Calculated properties

Q: What does WC give for Ti10PdPt (C2/m) (remark: doubtful: it includes the strain energy of another functional's geometry)?
A: The energy of mixing from Ti5Pd and Ti5Pt in the Cmmm structure is -2.090 meV/atom.